Computed values

| crystal | space group | system | functional | result |
|---|---|---|---|---|
| antiperovskite Ca3PbO | - | F_O center, substitution level 1/7 | SevenNet-0 (machine-learned potential) | substitution energy E_sub 0.3 eV |
| Ni3S4 | Fd-3m | neutral S vacancy, 28-atom cell, S-rich | PBE | formation energy E_f 1.1 eV |
| SnGeO2 | P4/nmm | neutral O interstitial, 32-atom cell | r2SCAN | computed widest DOS gap near the Fermi level EF 1.451 eV; computed energy separation between the highest filled and lowest empty states 1.451 eV |
| MgIr2Si | Fm-3m | (110) surface, 8.4 Å film | PBEsol | D(E) averaged from about 0.2 eV below to about 0.2 eV above EF 0.491 states/eV per atom |